{"compound": "0.25 ML O(fcc)/Ir(111)-(2×2)", "system": "surface Ir atom (bonded to 9 Ir, and to O of the adsorbate; 1.2 Å below the adsorbate-free surface's top heavy atom) beside reacted HCHO (split into CHO (on Ir and O) and H (on Ir)), surface coverage 0.98 nm⁻²", "method": "r2SCAN+rVV10", "remark": "other products may be lower", "smallest bonded Ir–Ir distance [Å]": 2.68, "Ir-Ir bond length (max) [Å]": 2.75, "surface–adsorbate Ir–O bond length [Å]": 2.08}